Calculated properties

r2SCAN meta-GGA gives ScSbO4 (#109) an acceptor ionisation energy in the hydrogen-like model of 198.85 meV, an aB* of a hydrogen-like acceptor of 2.6 Å, a hydrogenic donor binding energy of 28.83 meV, an aB* of a hydrogen-like donor of 16.7 Å and an ε_static (point-charge screening) of 14.8. r2SCAN meta-GGA gives Ba2ZrTiO6 (barium zirconium titanium oxide) (#225) an acceptor ionisation energy in the hydrogen-like model of 2.96 meV, an aB* of a hydrogen-like acceptor of 19.8 Å and an ε_static (point-charge screening) of 129.7.